Calculated properties

Formula, Case, Method, Remark, Transition level above valence band of GaAs (-1/-2) [eV], Transition level above valence band of GaAs (-1/-3) [eV]
As vacancy decorated with 2 H near the interface of Al2O3 on an Ga-terminated GaAs(001) substrate, "depth 1.7 Å in GaAs from interface 1, upper cation-terminated GaAs(001)/Al2O3 interface", DFT-r2SCAN, one site in one model; one charge is only metastable; includes a wider rearrangement of the stack; the same calculation in HSE06 missed its lab check, 1.77, 1.47